compound & symmetry & case & method & result \\
\hline
Cu & Fm$\bar{3}$m & ruthenium impurity atom on the (111) facet, substitutional Ru on a first-layer Cu site at the base of the {100}-microfaceted (A) step of unreconstructed (557), terrace width 12.4 Å, Ru spacing 7.6 Å along the step & PBEsol & magnetic moment on the Ru atom 0.0 μ_B \\
Ti$_2$N & P4$_2$/mnm & ruthenium incorporated on the nitrogen sublattice & r²SCAN & magnetic moment on the Ru atom 0.0 μ_B; relaxation volume 19.7 Å³; closest Ru-Ti contact 2.27 angstrom \\
Ti$_5$Si$_3$ & P6$_3$/mcm & interstitial ruthenium atom & r²SCAN & magnetic moment on the Ru atom 0.0 μ_B; relaxation volume 15.6 Å³; closest Ru-Ti contact 2.23 angstrom \\
Mo & Im$\bar{3}$m & ruthenium impurity atom on the (110) facet, surface: vicinal (5 4 $\bar{1}$), unreconstructed, step direction: [1$\bar{1}$1], terrace width: 11.5 Å, coverage: 1 Ru per 8.1 Å of step, site: step-attached adatom & r2SCAN+rVV10 on rescaled PBEsol geometries & magnetic moment on the Ru atom 0.0 μ_B \\